Computed values

## hydroxyl-covered (-111) face of monoclinic-phase HfO2 with 2.3 singly coordinated and 2.3 bridging OH species per nm², tetrakis(dimethylamido)hafnium adsorbed on a full inhibitor layer of aniline (bound by aniline + OH* → C6H6N* + H2O; 4.6 per nm²), less one molecule per cell,, 1.31 nm² supercell
transition-state theory on optB88-vdW//r2SCAN+rVV10 results
remark: not checked against measurements; with estimated vibrations
Arrhenius E_a for molecular desorption at 250 °C: 0.84 eV
log10 k_des (k_des in s⁻¹) for desorption of the intact molecule at 150 °C: 9.1
log10 k_des (k_des in s⁻¹) for desorption of the intact molecule at 250 °C: 11.0
log10 k_des (k_des in s⁻¹) for desorption of the intact molecule at 350 °C: 12.3

## β-Si3N4(0001) with 6.0 OH and 6.0 NH per nm², carrying the product of Mo(cht)(CO)3 → Mo(cht)(CO)2* + CO, reaction Mo(cht)(CO)2* + H2 → MoH(CO)2(cht·H)*, 1.50 nm² periodic slab, gas held at 10 Pa
transition-state theory on r2SCAN+rVV10 results
remark: not checked against measurements; an approximate top, which may be no true saddle; the precursor's own reaction is doubtful; the slab has a lower form; with estimated vibrations
log10(ν / s⁻¹) of the reaction out of the adsorbed state at 250 °C: 10.5
log10 of the first-order rate constant for reaction of the adsorbed species, in s⁻¹, at 250 °C: -2.6

## a-SiO2 with a surface OH coverage of 4.1 per nm², reaction C4H11O2Si* + H2O → C4H12O3Si + H* at a full inhibitor layer of butyltrihydroxysilane (bound by Si(nBu)(OH)3 + H* → SiC4H11O2* + H2O; 2.8 per nm²), 1.45 nm² periodic slab, gas held at 10 Pa
transition-state theory on optB88-vdW//r2SCAN+rVV10 results
remark: r2SCAN+rVV10 missed its lab check on layers' densities and losses; one patch of a glass that a learned potential made; the slab has a lower form
Arrhenius parameter E_a for the rate constant from the adsorbed state at 250 °C: 1.69 eV
log10 of the first-order rate constant for reaction of the adsorbed species, in s⁻¹, at 250 °C: -4.9
log10 of the back-reaction rate constant in s⁻¹ at 250 °C: 1.6
Arrhenius activation energy for product desorption into the gas phase at 250 °C: 1.43 eV
log10 k_des (k_des in s⁻¹) for the gaseous product at 250 °C: 6.1
log10 of the fraction of impinging molecules that react at 250 °C: -13.4

## uncovered WC(0001) terminated by W, reaction RuCp2 → C10H9Ru* + H* (by C-H scission; RuCp2 = bis(cyclopentadienyl)ruthenium), 0.88 nm² supercell
optB88-vdW//r2SCAN+rVV10 results
remark: r2SCAN+rVV10 missed its lab check on barriers; the saddle may be that of another motion
apparent activation energy relative to the separated reactants: -1.47 eV

## Al2O3 (amorphous, bare surface), reaction HfCl4 → HfCl3* + Cl* at a full inhibitor layer of aniline (bound by aniline → C6H6N* + H*; 2.7 per nm²), 1.11 nm² periodic slab, gas held at 10 Pa
transition-state theory on r2SCAN+rVV10 results
remark: not checked against measurements; one patch of a glass that a learned potential made; with estimated vibrations
log10(ν / s⁻¹) of the reaction out of the adsorbed state at 250 °C: 13.1
log10 of the first-order rate constant for reaction of the adsorbed species, in s⁻¹, at 250 °C: -5.2

## clean TiN (100) facet, reaction Ru(tmm)(CO)3 → Ru(tmm)(CO)2* + CO* (Ru(tmm)(CO)3 = tricarbonyl(trimethylenemethane)ruthenium) at a full inhibitor layer of 2,2,6,6-tetramethyl-3,5-heptanedione (enol) (bound by Hthd → C11H19O2* + ½ H2; 1.7 per nm²), 1.78 nm² periodic slab, gas held at 10 Pa
transition-state theory on rev-vdW-DF2//r2SCAN+rVV10 results
remark: not checked against measurements; from a constrained structure, not a true saddle; the product can fall back, so it assumes a further step that takes 1 s; with estimated vibrations
log10(r_net / s⁻¹) per site at 150 °C, competing reactions neglected: -18.8
log10(r_net / s⁻¹) per site at 250 °C, competing reactions neglected: -17.9
log10(r_net / s⁻¹) per site at 350 °C, competing reactions neglected: -17.1

## H-terminated Si0.5Ge0.5(100)-(2×1) (one H per dimer atom), reaction Si-H* + MoF6 → Si-MoF5* + HF, 1.22 nm² periodic slab, gas held at 10 Pa
transition-state theory on rev-vdW-DF2//r2SCAN+rVV10 results
remark: this method missed its lab check on sticking probabilities; a higher saddle may lie on the way; a structure isn't fully relaxed; an electron probably moves on adsorption; one random arrangement of the alloy; with estimated vibrations
log10(r_net / s⁻¹) per site at 150 °C, competing reactions neglected: -7.4
log10(r_net / s⁻¹) per site at 250 °C, competing reactions neglected: -5.7
log10(r_net / s⁻¹) per site at 350 °C, competing reactions neglected: -4.5
log10(r_net / s⁻¹) per site at 450 °C, competing reactions neglected: -3.7

## NH2/H-terminated Si(100)-(2×1) (one of each per dimer, all NH2 on the same side of the dimer row), reaction [C4H9S]* + Hf(NMe2)4 → NMe2* + [C4H9S]Hf(NMe2)3 (Hf(NMe2)4 = tetrakis(dimethylamido)hafnium) at a full inhibitor layer of butanethiol (bound by BuSH + NH2* → C4H9S* + NH3; 3.4 per nm²), less one molecule per cell,, 1.18 nm² periodic slab, gas held at 10 Pa
transition-state theory on r2SCAN+rVV10 results
remark: not checked against measurements; from a constrained structure, not a true saddle; the separated products may be too high; with estimated vibrations
log10(r_net / s⁻¹) per site at 150 °C, competing reactions neglected: -8.5
log10(r_net / s⁻¹) per site at 250 °C, competing reactions neglected: -8.2
log10(r_net / s⁻¹) per site at 350 °C, competing reactions neglected: -7.9

## clean ruthenium (0001) surface, reaction Ru(EtCp)2 → C14H17Ru* + H* (by C-H scission; Ru(EtCp)2 = bis(ethylcyclopentadienyl)ruthenium) at a full inhibitor layer of 1,3-diisopropylimidazol-2-ylidene (bound by IiPr → C9H15N2* + ½ H2; 1.9 per nm²), less one molecule per cell,, 1.57 nm² periodic slab, gas held at 10 Pa
transition-state theory on rev-vdW-DF2//r2SCAN+rVV10 results
remark: not checked against measurements; assumes that the H is carried off; with estimated vibrations
log10(r_net / s⁻¹) per site at 150 °C, competing reactions neglected: 4.2
log10(r_net / s⁻¹) per site at 250 °C, competing reactions neglected: 4.1
log10(r_net / s⁻¹) per site at 350 °C, competing reactions neglected: 3.9

## Cu2O(100) with 5.6 bridging OH per nm² (a model of copper's native oxide), carrying the product of Mo(cht)(CO)3 → Mo(cht)(CO)2* + CO, reaction Mo(cht)(CO)2* + H2 → Mo(cht)(CO)(H2)* + CO, 1.43 nm² periodic slab, gas held at 10 Pa
transition-state theory on optB88-vdW//r2SCAN+rVV10 results
remark: not checked against measurements; an unconfirmed saddle; the adsorbed and transition states count from slightly different forms of the surface; with estimated vibrations
log10 of the first-order rate constant for reaction of the adsorbed species, in s⁻¹, at 250 °C: -1.6

## bare Rh(111), reaction [C4H9S]* + MoCl5 → Cl* + [C4H9S]MoCl4 at a full inhibitor layer of butanethiol (bound by BuSH → C4H9S* + ½ H2; 7.0 per nm²), 0.99 nm² cell, gas at 10 Pa
transition-state theory on rev-vdW-DF2//r2SCAN+rVV10 results
remark: not checked against measurements; a surface atom is drawn up, over an unknown barrier; an inhibitor lifts off the surface, over an unknown barrier; from a constrained structure, not a true saddle; its electronic state is in doubt; r2SCAN+rVV10's magnetism here may be an artefact; with estimated vibrations
log10 of the fraction of impinging molecules that react at 400 °C: -29.0

## bare Cu(110), reaction Ru(tmm)(CO)3 → Ru(tmm)(CO)2* + CO* (Ru(tmm)(CO)3 = tricarbonyl(trimethylenemethane)ruthenium), 1.08 nm² cell
r2SCAN+rVV10 results
remark: not checked against measurements
reaction energy to the adsorbed products relative to the separated reactants (annealed surface): -2.37 eV

## clean tungsten (110) surface, reaction Si(OH)(OtBu)3 → Si(OtBu)3* + OH* (Si(OH)(OtBu)3 = tris(tert-butoxy)(hydroxy)silane) at a full inhibitor layer of butanethiol (bound by BuSH → C4H9S* + ½ H2; 6.1 per nm²), 1.48 nm² periodic slab, gas held at 10 Pa
transition-state theory on optB88-vdW//r2SCAN+rVV10 results
remark: not checked against measurements; a surface atom is drawn up, over an unknown barrier; from a constrained structure, not a true saddle; its electronic state is in doubt; with estimated vibrations
Arrhenius parameter E_a for the rate constant from the adsorbed state at 250 °C: 9.78 eV
log10 of the first-order rate constant for reaction of the adsorbed species, in s⁻¹, at 250 °C: -82.8
log10 of the fraction of impinging molecules that react at 250 °C: -95.1

## disordered RuO2 on Ru(0001) with an OH density of 3.8 nm⁻² (ruthenium native-oxide model), bis(tert-butylimido)bis(dimethylamido)molybdenum adsorbed, 1.57 nm² periodic slab, gas held at 10 Pa
transition-state theory on rev-vdW-DF2//r2SCAN+rVV10 results
remark: not checked against measurements; includes a change of the surface's moments; its electronic state is in doubt; one patch of a glass that a learned potential made
lg θ_eq for molecular adsorption at 250 °C, with no reactions considered: 0.0

## a-TiO2 with a surface OH coverage of 4.1 per nm², reaction O-H* + Ru(EtCp)(dmpd) → O-Ru(EtCp)* + Hdmpd (Ru(EtCp)(dmpd) = (2,4-dimethylpentadienyl)(ethylcyclopentadienyl)ruthenium), 1.46 nm² supercell
rev-vdW-DF2//r2SCAN+rVV10 results
remark: not checked against measurements; one patch of a glass that a learned potential made
ΔE_r for non-interacting reactants going to non-interacting products, with the surface annealed: 0.33 eV

## bare Co(0001), reaction C2H3O2* + H2 → AcOH + H* at a full inhibitor layer of acetic acid (bound by AcOH → C2H3O2* + ½ H2; 6.8 per nm²), 1.47 nm² cell
RPBE//r2SCAN+rVV10 results
remark: r2SCAN+rVV10 missed its lab check on layers' densities and losses
apparent activation energy relative to the separated reactants: 0.77 eV
maximum barrier from a local minimum on the reaction path: 0.25 eV
reaction energy from the separated reactants to the adsorbed products: -0.02 eV

## hydroxylated m-ZrO2(-111), bridging OH coverage 4.5 nm⁻², tetrakis(dimethylamido)zirconium adsorbed on a full inhibitor layer of acetic acid (bound by AcOH + OH* → C2H3O2* + H2O; 4.5 per nm²), 1.33 nm² supercell
ωB97M-V//r2SCAN+rVV10 results
remark: not checked against measurements
molecular adsorption energy, E(surface + molecule) − E(surface) − E(molecule): -1.14 eV

## adsorbate-free Ge(100) with dimers buckled in a p(2×2) pattern relative to a-SiO2 (OH coverage 4.1 nm⁻²), initial uptake of SiCl4 with no inhibitor, precursor pressure at the surface 10 Pa
transition-state theory on HSE06-D3(BJ)//r2SCAN+rVV10 (no better than guessing on published processes) results
remark: r2SCAN+rVV10 missed its lab check on sticking probabilities; first steps on ideal surfaces, not a film's selectivity; one patch of a glass that a learned potential made; the limits are for a further step that takes 1 s or no time; the reference surface relaxed to a lower form; the slab has a lower form; this approach missed its lab check on selectivity; uptake on bare Ge may be too low
upper limit at 600 °C of log10(uptake rate on bare Ge / uptake rate on SiO2): 4.4

## model native oxide of Mo: a-MoO3, 4.1 OH nm⁻², reaction MoCl5 → MoCl4* + Cl* at a full inhibitor layer of bis(dimethylamino)dimethylsilane (bound by SiMe2(NMe2)2 + H* → SiC4H12N* + C2H7N; 2.0 per nm²), less one molecule per cell,, 1.46 nm² periodic slab, gas held at 10 Pa
transition-state theory on optB88-vdW//r2SCAN+rVV10 results
remark: not checked against measurements; one patch of a glass that a learned potential made; the reference layer relaxed to a lower form; the top may be a constrained point on the way into the layer; with estimated vibrations
log10 of the first-order rate constant for reaction of the adsorbed species, in s⁻¹, at 400 °C: 6.6

## pristine tetragonal W2N(001) adopting the β-Mo2N structure, bis(ethylcyclopentadienyl)ruthenium adsorbed, 1.46 nm² supercell
optB88-vdW//r2SCAN+rVV10 results
remark: not checked against measurements; crowded by its periodic images; its electronic state is in doubt; the adsorbed molecule has a nearly broken bond; the slab has a lower form
molecular adsorption energy, E(surface + molecule) − E(surface) − E(molecule): -3.62 eV

## clean NiAl (110) facet, HfCl4 adsorbed on a full inhibitor layer of aniline (bound by aniline → C6H6N* + ½ H2; 4.3 per nm²), less one molecule per cell,, 0.92 nm² supercell
transition-state theory on r2SCAN+rVV10 results
remark: not checked against measurements; with estimated vibrations
log₁₀ of the Arrhenius prefactor for desorption of the intact molecule, in s⁻¹, at 250 °C: 17.1
log10 k_des (k_des in s⁻¹) for desorption of the intact molecule at 250 °C: 11.6
log10 k_des (k_des in s⁻¹) for desorption of the intact molecule at 350 °C: 12.5

## bare (010) surface plane of NiSi (Pnma indexing, shortest cell edge along b), tetrakis(dimethylamido)hafnium adsorbed on a full inhibitor layer of butanethiol (bound by BuSH → C4H9S* + H*; 4.4 per nm²), 1.13 nm² supercell
rev-vdW-DF2//r2SCAN+rVV10 results
remark: not checked against measurements; crowded by its periodic images; the slab has a lower form
molecular adsorption energy, E(surface + molecule) − E(surface) − E(molecule): -0.68 eV

## hexagonal La2O3(0001) surface with a hydroxyl density of 10.0 OH/nm², reaction O-H* + HfCp(NMe2)3 → O-Hf(NMe2)3* + CpH (HfCp(NMe2)3 = (cyclopentadienyl)tris(dimethylamido)hafnium), 1.20 nm² periodic slab, gas held at 10 Pa
transition-state theory on HSE06-D3(BJ)//r2SCAN+rVV10 results
remark: r2SCAN+rVV10 missed its lab check on sticking probabilities; a lower path may exist; includes a rearrangement of the surface; other bonds change too; the slab has a lower form; the surface has many forms, and lower ones may exist; with estimated vibrations
log10 of the first-order rate constant for reaction of the adsorbed species, in s⁻¹, at 250 °C: 6.6

## Mo(110) + (2×1)-O(3-fold hollow) at θ = 1/2, reaction MoO2Cl2 → MoO2Cl* + Cl* at a full inhibitor layer of aniline (bound by aniline → C6H6N* + ½ H2; 3.9 per nm²), 1.82 nm² periodic slab, gas held at 10 Pa
transition-state theory on rev-vdW-DF2//r2SCAN+rVV10 results
remark: not checked against measurements; from a constrained structure, not a true saddle; the inhibitors move aside, over an unknown barrier; the top may be a constrained point on the way into the layer; with estimated vibrations
log10 of the first-order rate constant for reaction of the adsorbed species, in s⁻¹, at 400 °C: 5.7

## Ge(100)-2×1:H, with a single H on every dimer atom, reaction Ge-H* + MoO2Cl2 → Ge-Cl* + MoHO2Cl, 1.28 nm² supercell
r2SCAN+rVV10 results
r(Ge–Cl) for the bond formed, product structure: 2.19 Å